Simulation summary

Task: estimate the r2SCAN+SOC result for ZrNbSn2Sb2 (space group P4mm).
Answer: average volume per atom 23.0 Å3/atom